DFT results

With r2SCAN+rVV10, we obtain for Al(111) bonded to MgAl2O4(001) an equilibrium interfacial distance d0 of 2.42 Å.
Calculations on KF(100)/rhombohedral Al2O3(11-23) with r2SCAN+rVV10 yield an interface separation energy of 1.33 J m-2, a shortest interatomic distance across the interface of 1.74 Å and an interface dipole Δ of -1.80 eV.
With DFT-r2SCAN, we obtain for PrOs2Si2 (I4/mmm) a density ρ of 10.90 g/cc, a decomposition energy (negative if stable) of -92 meV atom⁻¹ and a Fermi-level density of states of 0.46 per eV per atom.
Calculations on ZrGe2(010)/Nd2O3(0001) with r2SCAN+rVV10 (remark: this method failed a lab check: work of separation) yield an interface separation energy of 1.50 J m-2.
Calculations on MgF2(110)/SrAu2O4(112) with r2SCAN+rVV10 yield an interface separation energy of 1.06 J m-2, a shortest interatomic distance across the interface of 2.02 Å and an interface dipole Δ of 0.609 eV.
With r2SCAN+rVV10, we obtain for Na2S(111)/InP(110) an interface separation energy of 0.394 J m-2, a shortest interatomic distance across the interface of 2.67 Å and an interface dipole Δ of -2.00 eV.
With r2SCAN+rVV10, we obtain for F-43m InP(110) on F-43m LiAlSi(110) an interface separation energy of 1.90 J m-2, a shortest interatomic distance across the interface of 2.42 Å and an interface dipole Δ of 0.489 eV.
With r2SCAN+rVV10, we obtain for β-W(110)/AlInAs2(100) [zincblende (110)] (remark: this method failed a lab check: work of separation) an interface separation energy of 3.20 J m-2.